DFT results

ωB97M-V//r2SCAN+rVV10 with a CCSD(T) cluster correction predicts that the etch step (*O)3Si(OH) + HI(g) → (*O)3SiI + H2O(g) (HI replacing OH) on OH-covered amorphous SiO$_2$ (4.1 nm⁻²) (site with one Si atom initially bonded to four O atoms (1.59, 1.61, 1.64, 1.65 Å), 1.45 nm² surface cell) (remark: not checked against measurements; one patch of a glass that a learned potential made; one site of one small amorphous model; the surface is metastable, as it has a lower form) has a ΔE$_{ads}$ before reaction (negative if bound) of -0.27 eV, a ΔE$_{rxn}$ (separated reactants → separated products) of 0.76 eV, a ΔE from separated reactants to adsorbed products, prior to desorption of 0.17 eV and a desorption energy of the volatile product of 0.59 eV.
r2SCAN+rVV10 gives the reaction SiH2Cl2(g) → SiHCl2* + H* (dissociative adsorption) at neighbouring atoms of two dimers in one row (bare Si and bare Si) on bare silicon (001) wafer surface, 2×1 reconstructed (lateral cell area of 2.36 nm²) (remark: not checked against measurements) an adsorption energy of the reactant before it reacts (negative values mean binding) of -0.42 eV.